Hg<sub>3</sub>CdS<sub>4</sub> [Amm2, No. 38]; LDA (remark: doubtful: it includes the strain energy of another functional's geometry); alloy formation enthalpy from the P42/mnm parent compounds HgS and CdS 3.239 meV atom⁻¹